Simulation summary

* KCsBr2 (R-3m): DFT (PBE) total (electronic + ionic) dielectric constant 6
* Zr2AsP3S12 (Pm): DFT (PBE) total (electronic + ionic) dielectric constant 10
* TiGeO4 (Cmmm): r2SCAN meta-GGA (remark: doubtful: two programs disagree under PBEsol) total (electronic + ionic) dielectric constant 55
* defect chalcopyrite zinc selenogallate: r2SCAN meta-GGA total (electronic + ionic) dielectric constant 10